Crystal & System & Functional & Volume change [%] \\
\hline
tetragonal pentaerythritol (C$_5$H$_{12}$O$_4$) & at a pressure of 8 GPa & HSE06+D3 & -17.36 \\